DFT results

[r²SCAN] Ga5AuMg6 (space group Cmmm): DOS at E_F with SOC = 0.30 per eV per atom
[r²SCAN] Sn2RuLa8 (space group C2/m): DOS at E_F with SOC = 1.01 per eV per atom
[r²SCAN] Zn5Au4Pt (space group P4/mmm): DOS at E_F with SOC = 0.27 per eV per atom
[r²SCAN] ZnIrMgSi (space group P6_3mc): DOS at E_F with SOC = 0.18 per eV per atom, SOC-corrected cohesive energy = 4.13 eV atom⁻¹
[r²SCAN] PtPd2V (space group P2_1/m): DOS at E_F with SOC = 0.70 per eV per atom
[r²SCAN] In2PtBa8 (space group C2/m): DOS at E_F with SOC = 0.71 per eV per atom
[r²SCAN] Zn4CuHf (space group P4/mmm): DOS at E_F with SOC = 0.35 per eV per atom, SOC-corrected cohesive energy = 2.76 eV atom⁻¹
[r2SCAN+rVV10] PdSrSb3 (space group Pbcm): DOS at E_F with SOC = 0.44 per eV per atom